Simulation summary

When non-crystalline Hf0.63Zr0.3Ti0.07O2 is calculated with r2SCAN with HSE06's shift (remark: a learned potential made the glass), the theoretical band gap energy by the Tauc method is 4.77 eV and the refractive index at 633 nm is 2.136.
When non-crystalline Hf0.56Zr0.28Si0.16O2 is calculated with r2SCAN+rVV10 (remark: a learned potential made the glass), the density is 7.152 g/cm^3, the elastic modulus is 134 GPa, the average number of nearest neighbors per cation is 5.97, the average bond length d_avg is 2.060 Å and the formation energy is -3.57 eV/atom.
When non-crystalline Ga12Ge25Se63 is calculated with r2SCAN with HSE06's shift (remark: a learned potential made the glass), the refractive index at 1550 nm is 2.573.
We ran r2SCAN+rVV10 on amorphous Si69La12Ca10Na9 oxide (remark: a learned potential made the glass) and found that its density is 3.032 g/cm^3, its elastic modulus is 71.7 GPa, its average number of nearest neighbors per cation is 4.69, its average bond length d_avg is 1.967 Å and its formation energy is -3.09 eV/atom.
We ran r2SCAN+rVV10 on non-crystalline Al0.52Hf0.33Zr0.15O1.74 (remark: a learned potential made the glass) and found that its density is 5.975 g/cm^3, its elastic modulus is 143 GPa, its average number of nearest neighbors per cation is 5.50, its average bond length d_avg is 1.980 Å and its formation energy is -3.46 eV/atom.
We ran DFT (r2SCAN) on non-crystalline Zn0.54In0.22Sn0.19Ga0.05O1.325 (remark: a learned potential made the glass) and found that its total dielectric constant (electronic + ionic) is 14.5.
When non-crystalline Al0.79Hf0.21O1.605 is calculated with DFT (r2SCAN) (remark: a learned potential made the glass), the total dielectric constant (electronic + ionic) is 10.6.
We ran r2SCAN+rVV10 on amorphous Si44Ge22S34 (remark: a learned potential made the glass) and found that its density is 2.896 g/cm^3, its elastic modulus is 63.5 GPa, its average coordination number is 3.32, its average bond length d_avg is 2.318 Å and its formation energy is -0.152 eV/atom.